Calculated properties

(001) Cu2 Mg1 Se3 Si1 Te1 surface (Cm, No. 8), a half-occupied layer of Cu termination above TeSe, from the bulk band edges by HSE06 → electron affinity (EA) 3.43 eV
(110) Ag2 F4 O2 Ru1 surface (C2/m, No. 12), F termination above Ag, from the bulk band edges by r2SCAN+rVV10 → electron affinity (EA) 5.70 eV
(001) Br5 Cs3 Hg1 surface (Pnma, No. 62), Br termination above Br and 2 Cs, from the bulk band edges by HSE06 → electron affinity (EA) 3.57 eV
(010) La5 Mn1 O16 Os3 surface (P-1, No. 2), 2 O termination above 2 O and OsO, from the bulk band edges by HSE06 → electron affinity (EA) 4.57 eV
(111) double perovskite Ba2NiMoO6 surface, a half-occupied layer of Ni termination above BaO3, from the bulk band edges by HSE06 → electron affinity (EA) 1.86 eV
(001) In1 O6 Sr2 Ta1 surface (C2/m, No. 12), a half-occupied layer of In termination above O, from the bulk band edges by HSE06 → electron affinity (EA) -0.37 eV
(001) dioxomolybdenum(VI) nitrate surface (P21/c, No. 14), O termination above N, from the bulk band edges by r2SCAN+rVV10 → electron affinity (EA) 5.43 eV
(100) Bi1 O6 V1 Zn2 surface (P-1, No. 2), O termination above O and O, from the bulk band edges by HSE06 → electron affinity (EA) 3.08 eV
(001) Cr1 La1 Se3 surface (Pnma, No. 62), Se termination above La, from the bulk band edges by HSE06 → electron affinity (EA) 4.07 eV
half-Heusler VRuSb (F-43m), (111) surface, ending in V over Ru, from the bulk band edges by HSE06 → electron affinity (EA) 3.37 eV
La3GaO6 (Cmc21), (110) surface, ending in O over La, O and Ga, from the bulk band edges by r2SCAN → electron affinity (EA) 0.64 eV
(110) La1 Nb3 O9 surface (C2/m, No. 12), 2 O (out of NbO2) termination above Nb (out of NbO2) and O, from the bulk band edges by HSE06 → electron affinity (EA) 5.97 eV
SrAg2NiF6 (P21/c), (001) surface, ending in 2 F over SrNi, from the bulk band edges by HSE06 → electron affinity (EA) 2.87 eV
(001) Ca1 O4 V2 surface (C2221, No. 20), CaO termination above O, from the bulk band edges by r2SCAN+U → electron affinity (EA) 1.31 eV
(010) Tutton salt Rb2Mn(SO4)2·6H2O surface, O termination above H, from the bulk band edges by HSE06 → electron affinity (EA) 1.00 eV
(010) niobium(IV) oxide surface (P21/c, No. 14), O termination above O and Nb, from the bulk band edges by HSE06 → electron affinity (EA) 4.41 eV
(010) α-PbO2-type germanium(IV) oxide surface, 2 O termination above Ge, from the bulk band edges by HSE06 → electron affinity (EA) 5.11 eV
(10-1) Mg2 N3 Ta1 surface (C2/m, No. 12), Mg2 N3 Ta1 termination above Mg2 N3 Ta1, from the bulk band edges by HSE06 → electron affinity (EA) 2.76 eV
(010) C10H8CdClN3O2 surface (P-1, No. 2), Cl termination above 2 H, from the bulk band edges by r2SCAN+rVV10 → electron affinity (EA) 3.66 eV
(010) hafnium triselenide surface (Cmcm, No. 63), 2 Se termination above Hf, from the bulk band edges by HSE06 → electron affinity (EA) 4.86 eV
Rb2LiNbS4 (P-1), (001) surface, ending in Rb over S, from the bulk band edges by HSE06 → electron affinity (EA) 1.74 eV
(010) Cl4 Mg1 Na2 surface (Pbam, No. 55), Cl termination above Na, from the bulk band edges by HSE06 → electron affinity (EA) 1.41 eV
(100) Er2 S4 Sr1 surface (Pnma, No. 62), Sr termination above S, from the bulk band edges by r2SCAN (remark: 4f levels left out) → electron affinity (EA) 2.66 eV
MnGa2Se4 (I-4), (001) surface, ending in half a plane of Ga over 2 Se, from the bulk band edges by r2SCAN → electron affinity (EA) 3.78 eV
(010) Ge1 Li2 O4 Rb2 surface (P-1, No. 2), O termination above Rb, from the bulk band edges by r2SCAN → electron affinity (EA) -0.33 eV
(110) ordered FeSe1.5S0.5 surface (Pm, No. 6), SeS termination above 2 Fe, from the bulk band edges by HSE06 → electron affinity (EA) 3.83 eV
(001) In3 Ru1 surface (P42/mnm, No. 136), a half-occupied layer of In termination above In, from the bulk band edges by HSE06 → electron affinity (EA) 3.42 eV
(011) manganese thiophosphate surface (C2/m, No. 12), a half-occupied layer of S termination above a half-occupied layer of S, MnP, a half-occupied layer of S and 2 S, from the bulk band edges by HSE06 → electron affinity (EA) 3.54 eV
(100) La1 O1 Sb1 Zn1 surface (P4/nmm, No. 129), La1 O1 Sb1 Zn1 termination above La1 O1 Sb1 Zn1, from the bulk band edges by HSE06 → electron affinity (EA) 2.90 eV
(110) ε-bismuth sesquioxide surface, BiO termination above BiO and 2 O, from the bulk band edges by r2SCAN → electron affinity (EA) 2.59 eV
(112) scheelite-type lithium scandium tetrafluoride surface, F termination above F and F, from the bulk band edges by HSE06 → electron affinity (EA) 1.88 eV
(0001) elemental phosphorus surface (P-3m1, No. 164), P termination above P, from the bulk band edges by HSE06 → electron affinity (EA) 4.52 eV